{"compound": "Li3BiSe3", "space_group": "R3c", "method": "G0W0@r2SCAN (with r2SCAN's spin-orbit coupling added)", "calculated spin-orbit-corrected G0W0 minimum direct gap [eV]": 3.19, "calculated G₀W₀+SOC gap difference E_g(direct) − E_g(fundamental) [eV]": 0.26}
{"compound": "rock-salt caesium fluoride", "space_group": "#225", "method": "G0W0@r2SCAN (with r2SCAN's spin-orbit coupling added)", "calculated spin-orbit-corrected G0W0 minimum direct gap [eV]": 9.36, "calculated G₀W₀+SOC gap difference E_g(direct) − E_g(fundamental) [eV]": 0.23}
{"compound": "KI5O13", "space_group": "#1", "method": "G0W0@r2SCAN (with r2SCAN's spin-orbit coupling added)", "calculated spin-orbit-corrected G0W0 minimum direct gap [eV]": 4.90, "calculated G₀W₀+SOC gap difference E_g(direct) − E_g(fundamental) [eV]": 0.11}
{"compound": "BaGaGeH", "space_group": "P3m1", "method": "G0W0@r2SCAN (with r2SCAN's spin-orbit coupling added)", "calculated spin-orbit-corrected G0W0 minimum direct gap [eV]": 1.14}
{"compound": "LaAs2O4I", "space_group": "#38", "method": "G0W0@r2SCAN (with r2SCAN's spin-orbit coupling added)", "calculated spin-orbit-corrected G0W0 minimum direct gap [eV]": 3.71, "calculated G₀W₀+SOC gap difference E_g(direct) − E_g(fundamental) [eV]": 0.03}
{"compound": "BaHg2O2", "space_group": "#63", "method": "G0W0@r2SCAN (with r2SCAN's spin-orbit coupling added)", "calculated spin-orbit-corrected G0W0 minimum direct gap [eV]": 3.18, "calculated G₀W₀+SOC gap difference E_g(direct) − E_g(fundamental) [eV]": 0.26}
{"compound": "BiAsO3", "space_group": "#9", "method": "G0W0@r2SCAN (with r2SCAN's spin-orbit coupling added)", "calculated spin-orbit-corrected G0W0 minimum direct gap [eV]": 4.24, "calculated G₀W₀+SOC gap difference E_g(direct) − E_g(fundamental) [eV]": 0.05}
{"compound": "Na2LiAuTe2", "space_group": "C2/c", "method": "G0W0@r2SCAN (with r2SCAN's spin-orbit coupling added)", "calculated spin-orbit-corrected G0W0 minimum direct gap [eV]": 3.38, "calculated G₀W₀+SOC gap difference E_g(direct) − E_g(fundamental) [eV]": 0.23}
{"compound": "LuZn2SbO6", "space_group": "#146", "method": "G0W0@r2SCAN (with r2SCAN's spin-orbit coupling added)", "calculated spin-orbit-corrected G0W0 minimum direct gap [eV]": 4.67, "calculated G₀W₀+SOC gap difference E_g(direct) − E_g(fundamental) [eV]": 0.08}
{"compound": "SrNb2O6 (strontium metaniobate)", "space_group": "#26", "method": "G0W0@r2SCAN (with r2SCAN's spin-orbit coupling added)", "calculated spin-orbit-corrected G0W0 minimum direct gap [eV]": 3.67, "calculated G₀W₀+SOC gap difference E_g(direct) − E_g(fundamental) [eV]": 0.03}
{"compound": "NaSr2SbO", "space_group": "#123", "method": "G0W0@r2SCAN (with r2SCAN's spin-orbit coupling added)", "calculated spin-orbit-corrected G0W0 minimum direct gap [eV]": 1.45, "calculated G₀W₀+SOC gap difference E_g(direct) − E_g(fundamental) [eV]": 0.00}
{"compound": "Mg2OsH6", "space_group": "R-3", "method": "G0W0@r2SCAN (with r2SCAN's spin-orbit coupling added)", "calculated spin-orbit-corrected G0W0 minimum direct gap [eV]": 4.96, "calculated G₀W₀+SOC gap difference E_g(direct) − E_g(fundamental) [eV]": 0.02}
{"compound": "RbInH4", "space_group": "I41/a", "method": "G0W0@r2SCAN (with r2SCAN's spin-orbit coupling added)", "calculated spin-orbit-corrected G0W0 minimum direct gap [eV]": 6.93, "calculated G₀W₀+SOC gap difference E_g(direct) − E_g(fundamental) [eV]": 0.30}
{"compound": "CdGa2Ge2Te2Br2", "space_group": "#164", "method": "G0W0@r2SCAN (with r2SCAN's spin-orbit coupling added)", "calculated spin-orbit-corrected G0W0 minimum direct gap [eV]": 1.57, "calculated G₀W₀+SOC gap difference E_g(direct) − E_g(fundamental) [eV]": 0.00}
{"compound": "Na5MgSnSb", "space_group": "P-6m2", "method": "G0W0@r2SCAN (with r2SCAN's spin-orbit coupling added)", "calculated spin-orbit-corrected G0W0 minimum direct gap [eV]": 0.65, "calculated G₀W₀+SOC gap difference E_g(direct) − E_g(fundamental) [eV]": 0.00}
{"compound": "K2BiH", "space_group": "#63", "method": "G0W0@r2SCAN (with r2SCAN's spin-orbit coupling added)", "calculated spin-orbit-corrected G0W0 minimum direct gap [eV]": 1.66, "calculated G₀W₀+SOC gap difference E_g(direct) − E_g(fundamental) [eV]": 0.00}
{"compound": "Tl4SrV2O8", "space_group": "#5", "method": "G0W0@r2SCAN (with r2SCAN's spin-orbit coupling added)", "calculated spin-orbit-corrected G0W0 minimum direct gap [eV]": 3.91, "calculated G₀W₀+SOC gap difference E_g(direct) − E_g(fundamental) [eV]": 0.06}
{"compound": "KAgO2", "space_group": "#63", "method": "G0W0@r2SCAN (with r2SCAN's spin-orbit coupling added)", "calculated spin-orbit-corrected G0W0 minimum direct gap [eV]": 3.61, "calculated G₀W₀+SOC gap difference E_g(direct) − E_g(fundamental) [eV]": 0.34}
{"compound": "SbAsO4", "space_group": "P21/m", "method": "G0W0@r2SCAN (with r2SCAN's spin-orbit coupling added)", "calculated spin-orbit-corrected G0W0 minimum direct gap [eV]": 5.89, "calculated G₀W₀+SOC gap difference E_g(direct) − E_g(fundamental) [eV]": 0.25}
{"compound": "NaGaI4", "space_group": "I-4", "method": "G0W0@r2SCAN (with r2SCAN's spin-orbit coupling added)", "calculated spin-orbit-corrected G0W0 minimum direct gap [eV]": 4.93, "calculated G₀W₀+SOC gap difference E_g(direct) − E_g(fundamental) [eV]": 0.13}
{"compound": "Ga3Si2HSe3", "space_group": "#164", "method": "G0W0@r2SCAN (with r2SCAN's spin-orbit coupling added)", "calculated spin-orbit-corrected G0W0 minimum direct gap [eV]": 2.37, "calculated G₀W₀+SOC gap difference E_g(direct) − E_g(fundamental) [eV]": 0.00}
{"compound": "BaAlSiH", "space_group": "#156", "method": "G0W0@r2SCAN (with r2SCAN's spin-orbit coupling added)", "calculated spin-orbit-corrected G0W0 minimum direct gap [eV]": 1.69, "calculated G₀W₀+SOC gap difference E_g(direct) − E_g(fundamental) [eV]": 0.37}
{"compound": "Pb4SeBr6", "space_group": "#8", "method": "G0W0@r2SCAN (with r2SCAN's spin-orbit coupling added)", "calculated spin-orbit-corrected G0W0 minimum direct gap [eV]": 2.76, "calculated G₀W₀+SOC gap difference E_g(direct) − E_g(fundamental) [eV]": 0.07}
{"compound": "KSb3O4I2", "space_group": "P1", "method": "G0W0@r2SCAN (with r2SCAN's spin-orbit coupling added)", "calculated spin-orbit-corrected G0W0 minimum direct gap [eV]": 3.49, "calculated G₀W₀+SOC gap difference E_g(direct) − E_g(fundamental) [eV]": 0.11}
{"compound": "Na3LuSb2F12", "space_group": "#7", "method": "G0W0@r2SCAN (with r2SCAN's spin-orbit coupling added)", "calculated spin-orbit-corrected G0W0 minimum direct gap [eV]": 7.67, "calculated G₀W₀+SOC gap difference E_g(direct) − E_g(fundamental) [eV]": 0.01}
{"compound": "ordered TlI1.5Br0.5", "space_group": "#129", "method": "G0W0@r2SCAN (with r2SCAN's spin-orbit coupling added)", "calculated spin-orbit-corrected G0W0 minimum direct gap [eV]": 2.45, "calculated G₀W₀+SOC gap difference E_g(direct) − E_g(fundamental) [eV]": 0.00}
{"compound": "AsTe2O6F", "space_group": "#31", "method": "G0W0@r2SCAN (with r2SCAN's spin-orbit coupling added)", "calculated spin-orbit-corrected G0W0 minimum direct gap [eV]": 5.15, "calculated G₀W₀+SOC gap difference E_g(direct) − E_g(fundamental) [eV]": 0.00}
{"compound": "tetragonal BiOBr", "space_group": "P4/nmm", "method": "G0W0@r2SCAN (with r2SCAN's spin-orbit coupling added)", "calculated spin-orbit-corrected G0W0 minimum direct gap [eV]": 3.50, "calculated G₀W₀+SOC gap difference E_g(direct) − E_g(fundamental) [eV]": 0.34}
{"compound": "Tl4GeO4", "space_group": "#88", "method": "G0W0@r2SCAN (with r2SCAN's spin-orbit coupling added)", "calculated spin-orbit-corrected G0W0 minimum direct gap [eV]": 3.09, "calculated G₀W₀+SOC gap difference E_g(direct) − E_g(fundamental) [eV]": 0.00}
{"compound": "cubic perovskite rubidium magnesium trifluoride", "space_group": "#221", "method": "G0W0@r2SCAN (with r2SCAN's spin-orbit coupling added)", "calculated spin-orbit-corrected G0W0 minimum direct gap [eV]": 12.46, "calculated G₀W₀+SOC gap difference E_g(direct) − E_g(fundamental) [eV]": 0.11}
{"compound": "KMgSb", "space_group": "#129", "method": "G0W0@r2SCAN (with r2SCAN's spin-orbit coupling added)", "calculated spin-orbit-corrected G0W0 minimum direct gap [eV]": 2.29, "calculated G₀W₀+SOC gap difference E_g(direct) − E_g(fundamental) [eV]": 0.01}
{"compound": "HfGeTe4", "space_group": "#36", "method": "G0W0@r2SCAN (with r2SCAN's spin-orbit coupling added)", "calculated spin-orbit-corrected G0W0 minimum direct gap [eV]": 0.82, "calculated G₀W₀+SOC gap difference E_g(direct) − E_g(fundamental) [eV]": 0.08}